Calculated properties

Calculations on SnCdSeTe (Pmc2_1) with r2SCAN+rVV10 yield a formation energy from the elements of -0.41 eV/atom.
With LDA, we obtain for barium aluminum niobate (Ba2AlNbO6) (P4/mmm) (remark: doubtful: it includes the strain energy of another functional's geometry) a formation energy from the elements of -3.52 eV/atom.
With r²SCAN, we obtain for RbKO (P42/mmc) a formation energy from the elements of -1.13 eV/atom.
Calculations on Sn3GeRuP4 (P1) with HSE yield a formation energy from the elements of -0.21 eV/atom.
Calculations on Ru3Ni (Pmm2) with HSE (remark: doubtful: it includes the strain energy of another functional's geometry) yield a formation energy from the elements of 0.18 eV/atom.
With PET-OMAD-S (machine-learned potential), we obtain for stannite CuZn2InS4 (I-42m) a formation energy from the elements of -0.67 eV/atom.
With LDA, we obtain for Pb4SeS2Te (Cmmm) a formation energy from the elements of -0.48 eV/atom.
With r²SCAN, we obtain for Mn4Pt3Ni (P4/mmm) a formation energy from the elements of -0.58 eV/atom.
Calculations on NbPtGe (P6_3mc) with SOGGA yield a formation energy from the elements of -0.54 eV/atom.
With LDA, we obtain for YLu5WO12 (P1) (remark: doubtful: it includes the strain energy of another functional's geometry) a formation energy from the elements of -3.71 eV/atom.
Calculations on TiNbCN (Pmma) with LDA (remark: doubtful: it includes the strain energy of another functional's geometry) yield a formation energy from the elements of -1.38 eV/atom.
Calculations on Hf2ZrTiN4 (Cmmm) with GGA-PBEsol yield a formation energy from the elements of -1.95 eV/atom.
Calculations on CV2 (P-3m1) with LDA (remark: doubtful: it includes the strain energy of another functional's geometry) yield a formation energy from the elements of -0.51 eV/atom. In experiments on CV2 (phase not stated), the formation enthalpy is -147.4 kJ/mol.
Calculations on TaVSn2 (I4mm) with AM05 yield a formation energy from the elements of 0.00 eV/atom.
With vdW-DF3-opt2, we obtain for CsTlTiF6 (P312) a formation energy from the elements of -3.14 eV/atom.
With GGA-PBEsol, we obtain for Ca2NiPd (Fm-3m) a formation energy from the elements of -0.26 eV/atom.